Calculated properties

SrLaAgS2Te (space group Cmcm), neutral V_Te, 36-atom simulation cell, with respect to the elemental phases / r²SCAN / E_form: 2.41 eV